crystal	symmetry	system	method	remark	formation enthalpy [eV atom⁻¹]	measured
As₂Fe₂K	I4/mmm	-	PBE	-	-0.29	-
In2PAs	P3m1	-	PET-OMat-S (machine-learned potential)	-	-0.22	-
Ge₂Si₆Ti₅W₃	Pmm2	-	PET-OMAD-S (machine-learned potential)	-	-0.37	-
CuZn	R-3m	-	SevenNet-l3i5 (machine-learned potential)	-	-0.08	CuZn (β′, Pm-3m): formation enthalpy = -23.45 kJ/mol (298 K)
RhCuAl4	I422	-	PBEsol	-	-0.44	-
HfZr3O8	I-42m	-	r²SCAN	doubtful: it includes the strain energy of another functional's geometry	-3.80	-
MoSi₄W	C2/m	-	revPBE	doubtful: it includes the strain energy of another functional's geometry	-0.38	-
HfN₂Ti	Pmmn	-	PBEsol	doubtful: it includes the strain energy of another functional's geometry	-1.93	-
Cd10SeSTe8	Pm	-	PBEsol	-	-0.40	-
AgCu₂Sn	P2₁/m	-	SevenNet-0 (machine-learned potential)	-	0.02	-
GaPd₂Sb	Pmn2₁	-	revPBE	doubtful: it includes the strain energy of another functional's geometry	-0.40	-
α-ClCs	-	-	PBEsol	-	-2.01	formation enthalpy = -442.8 kJ/mol (298 K)
SrHfCO	R3m	-	PW91	doubtful: it includes the strain energy of another functional's geometry	-1.47	-
ZrScHg6	P-6m2	-	LDA	doubtful: it includes the strain energy of another functional's geometry	-0.32	-
LaO₈ScTa₂	I-4	-	rSCAN	-	-3.41	-
AuKO₂	P2₁/c	-	SevenNet-l3i5+D3(BJ) (machine-learned potential)	-	-0.72	-
cubic Br₆K₂Pt	-	-	r²SCAN	-	-1.28	formation enthalpy = -1040 kJ/mol (single crystal, 298 K)
FeMnSSe	Pmm2	isolated sheet, 1 layer	rVV10	doubtful	-0.31	-
BiSSbTe₂	R3m	-	PBE+D3(BJ)	-	-0.27	-
HfNb₂O₈Zr	I-42m	-	PBE	doubtful: it includes the strain energy of another functional's geometry	-2.91	-
hexagonal BaS₃V	-	-	SevenNet-0 (machine-learned potential)	-	-1.38	-
AlRu₃Sc₄	Im-3m	-	PBEsol	-	-0.50	-
AlNbO₄	Pbcn	-	SevenNet-0 (machine-learned potential)	-	-2.77	-
zinc-blende SiGe	F-43m	-	PBEsol	-	0.03	-